When tetragonal CoPd3Zn4 (P4/mmm, tetragonal) is calculated with r2SCAN, the enthalpy of formation is -0.42 eV/atom.
We ran r2SCAN on monoclinic CuAuTeSe3 (P21/m, monoclinic) and found that its average volume per atom is 24.5 Å³ per atom.
When BaYAgF6 (P-31c) is calculated with r2SCAN, the Pugh ratio (K/G) is 4.35, the longitudinal elastic wave velocity (vl) is 3.80 km s⁻¹, the shear sound velocity is 1.59 km s⁻¹, the Debye-averaged speed of sound is 1.80 km s⁻¹, the θD is 200 K and the minimum lattice thermal conductivity is 0.54 W m-1 K-1.
We ran r2SCAN on rhombohedral Mg3Pd4Cu (R-3m, rhombohedral) and found that its electronic density of states at the Fermi level N(EF) is 0.39 per eV per atom.
When cubic LaYMgZn (F-43m, cubic) is calculated with r2SCAN, the number of 3d electrons per zinc atom in filled states is 10 and the centroid of the occupied Zn 3d PDOS (EF = 0) is -6.93 eV.
When tetragonal Cs3Sr2Br7 (I4/mmm, tetragonal) is calculated with r2SCAN+rVV10, the energy separation ΔE to the next valence band is 0.00 eV.
When monoclinic TlCaPO4 (P21/m, monoclinic) is calculated with r2SCAN + SOC, the valence-band spin splitting is 0.00 meV, the valence-band linear Rashba/Dresselhaus spin-splitting coefficient is 0.00 eV Å, the SOC-induced conduction-band spin splitting is 0.00 meV and the CB spin-splitting coefficient α is 0.00 eV Å.
When trigonal La2MgGa6 (P-3m1, trigonal) is calculated with r2SCAN, the gallium electric field gradient (EFG) asymmetry parameter is 0.88, the absolute value of the nuclear quadrupole coupling constant of gallium is 23.7 MHz and the maximum gallium nuclear quadrupole resonance (NQR) frequency is 13.3 MHz.
We ran r2SCAN on tetragonal La2Pd4Ga3Sn (P-4m2, tetragonal) and found that its imaginary part of the interband dielectric function at 3 eV is 6.6 and its imaginary part of the interband dielectric function at 5 eV is 7.0.
When tetragonal Sc2MgAu (P4/mmm, tetragonal) is calculated with r2SCAN, the number of interstitial electrons per formula unit is 0.86.
When NiGe2 (Fm-3m) is calculated with r2SCAN, the average Ni Bader charge is -0.33 e and the average Ge Bader charge is 0.16 e.
We ran r2SCAN+rVV10 on orthorhombic Cs2HgNpCl6 (Pmmn, orthorhombic) and found that its net spin moment is 0.30 μB per atom.
We ran r2SCAN on tetragonal Mg4Bi2N (I4/mmm, tetragonal) and found that its shortest Mg–N bond length is 2.13 Å and its shortest Mg–Bi bond length is 3.02 Å.
When SrAu3Sn (I4mm) is calculated with r2SCAN, the ρλ figure of merit along the worst transport axis is 22.6 ×10⁻¹⁶ Ω m².
We ran r2SCAN on rhombohedral Ra3PaO6 (R-3, rhombohedral) and found that its Ra 6d PDOS at EF (states/eV/Ra atom) is 0.085, its Pa 6d PDOS at EF (states/eV/Pa atom) is 0.006, its Pa 5f PDOS at EF (states/eV/Pa atom) is 0.27 and its O 2p PDOS at EF (states/eV/O atom) is 0.58.
We ran r2SCAN on orthorhombic V8Ga (Fmmm, orthorhombic) and found that its number of 3d electrons per vanadium atom in filled states is 4.0, its centroid of the occupied V 3d PDOS (EF = 0) is -1.56 eV, its number of 4s electrons per gallium atom in filled states is 1.2, its centroid of the occupied Ga 4s PDOS (EF = 0) is -7.31 eV, its number of 4p electrons per gallium atom in filled states is 2.8 and its centroid of the occupied Ga 4p PDOS (EF = 0) is -2.98 eV.
When tetragonal Hf3MnRu2 (P4/mmm, tetragonal) is calculated with r2SCAN, the enthalpy of formation is -0.57 eV/atom.
When tetragonal LaSn2Sb (P4/mmm, tetragonal) is calculated with r2SCAN+rVV10, the calculated Eg^SOC is 0.00 eV.
We ran r2SCAN on hexagonal Ta7Fe3B8 (P6/mmm, hexagonal) and found that its rigidity modulus is 201 GPa, its Young's modulus E is 487 GPa, its Poisson's ratio σ is 0.21, its density ρ is 12.9 g/cc, its modulus of hydrostatic compression is 281 GPa and its elastic anisotropy index Aᵁ is 0.23.
We ran r2SCAN on trigonal Sr6Sn2N (P-3m1, trigonal) and found that its bulk elastic modulus is 31 GPa.
We ran r2SCAN on Co2Ni8Ir (C2/m) and found that its DOS(EF) (with SOC) is 0.93 per eV per atom and its E_coh with spin-orbit coupling is 4.74 eV/atom.
We ran r2SCAN on trigonal TiNi3Al2 (P-3m1, trigonal) and found that its ε′(633 nm) is 5.3 and its imaginary part of the dielectric constant at a wavelength of 633 nm is 15.
When Fr2SiS4 (C2/m) is calculated with r2SCAN+rVV10, the enthalpy of formation is -1.14 eV/atom.
When Ba6Mg5In (Immm) is calculated with r2SCAN, the imaginary part of the interband dielectric function at 3 eV is 6.4 and the imaginary part of the interband dielectric function at 5 eV is 2.2.